Crystal	Symmetry	System	Functional	Result
Li2NiH6	P-3m1, No. 164	-	DFT (r2SCAN)	magnetic moment 0.00 Bohr magnetons per atom
Li7P5	R3m, No. 160	-	LAK	crystal density 1.66 g/cm3; E_hull (compound itself excluded from the hull) 37 meV per atom
BeSc2S4	Pnma, No. 62	-	DFT (r2SCAN)	magnetic moment 0.00 Bohr magnetons per atom
LiZnMn2Te4	I-4, No. 82	-	DFT (PBE)	largest site-resolved magnetic moment 4.08 Bohr magnetons; Js 0.43 T; absolute value of the spin polarization at EF 100 %; FM stabilisation energy against the most favourable competing order 19 meV per magnetic atom
RbInW2O8	P-3m1	-	hybrid DFT (HSE06)	calculated band-gap energy 6.34 eV
WFe4Al3	Im-3m	compare: mixture	DFT (PBE)	volume per atom (PBE) 12.10 Å3/atom; PBE formation energy -0.306 eV atom⁻¹; largest local magnetic moment in PBE 0.00 Bohr magnetons
Ta11W3Pt2Se2	P4mm, No. 99	compare: mixture	DFT (PBEsol)	V_PBEsol 17.28 Å3/atom; PBEsol formation enthalpy ΔHf at 0 K -0.330 eV atom⁻¹
CaLaOCl3	Cmmm, No. 65	-	r2SCAN+rVV10	calculated lowest direct bandgap 4.02 eV